First-principles data

With one-shot HSE06 on r2SCAN+rVV10 orbitals and geometries, we obtain for a vacuum-separated ZrO2 (001) slab containing 6 cation layers and constructed from the monoclinic structure (space group P21/c) (2×1 in-plane supercell, bare slab, 2 In replacing Zr plus 1 O vacancy in a 54 Å² cell, dopants in the film's middle layers) (remark: not checked against measurements; the doped film is only metastable) an In solution energy with bixbyite In2O3 as the In source and monoclinic ZrO2 as the sink of 0.949 eV per In.